{"formula": "(101)-oriented alpha-cristobalite SiO2 with a silanol number of 4.9 OH/nm2 (all single silanols)", "case": "reaction O-SiH2Me* + H2O → O-SiHMe(OH)* + H2 (co-reactant's ligand exchange; following O-H* + SiH3Me → O-SiH2Me* + H2; the grafted Si is bonded to one O of the surface), lateral cell size 1.63 nm²", "xc": "r²SCAN+rVV10", "imaginary wavenumber of the transition state (lower limit) [cm-1]": 766}